DFT-r2SCAN predicts that vanadium ruthenium oxide (VRuO4) (Cmmm, #65) (+2.4% uniaxial strain along [001], other dimensions held) (remark: doubtful: it includes the strain energy of another functional's geometry) has an energy relative to the unstrained cell of 12.94 meV/atom.
DFT-PBEsol predicts that willemite-II Si3N4 (I-43d, #220) has a bulk modulus of 261 GPa. Measurements on Si3N4 (β, P63/m) find a bulk modulus of 234 GPa.
DFT-r2SCAN gives hexagonal WC (P-6m2) (on the lattice of WN) a calculated band gap of 0.0 eV. Measurements on unstrained WC (P-6m2) find a band gap of 0 eV (a metal, no gap).
GFN1-xTB (tight binding) predicts that NbSi5C6 (P3m1, #156) has a volume of 12 Å³/atom.
DFT-r2SCAN predicts that tungsten vanadium molybdenum oxide (WVMo2O8) (Pmmm, #47) has a calculated band gap of 0.0 eV.
DFT-PBEsol gives hafnium zirconium nitride (HfZrN2) (P4mm, #99) a density of states within about 0.4 eV of the Fermi level of 0.305 states/eV per atom.
DFT-PBEsol predicts that europium cadmium zinc phosphide (EuCdZnP2) (P3m1, #156) (+1.5% biaxial strain in the (11-20) plane) (remark: doubtful) has a density of states within about 0.2 eV of the Fermi level of 0.331 states/eV per atom and a spin polarisation near the Fermi level of 86.02 %.
DFT (LDA) predicts that wurtzite AlSb (P63mc) has a hole mass (harmonic mean over directions) of 0.227 m_e. Measurements on AlSb (zincblende, F-43m) find a hole mass of 0.4 m_e (300 K).
rev-vdW-DF2 predicts that palladium telluride (PdTe2) (P-3m1, #164) (remark: doubtful) has a mean Fermi velocity of 6.073 10⁵ m/s and an energy relative to the pyrite structure of -41.12 meV/atom.
PBE+D3(BJ) predicts that HfSSe (R3m, #160) (-1% uniaxial strain along [1-100]) (remark: doubtful: the gap is so narrow that the bands may be inverted) has a mean electron effective mass of 0.26 m_e.
rev-vdW-DF2 gives W2SSeTe2 (P3m1, #156) a volume of 22 Å³/atom.
rev-vdW-DF2 gives copper aluminum selenide (CuAlSe2) (Amm2, #38) (+1% biaxial strain in the (001) plane) a density of states within about 0.2 eV of the Fermi level of 0.211 states/eV per atom, a mean Fermi velocity of 8.216 10⁵ m/s, an energy relative to the unstrained cell of 2.349 meV/atom and a mean in-plane stress, positive in tension of 1.813 GPa.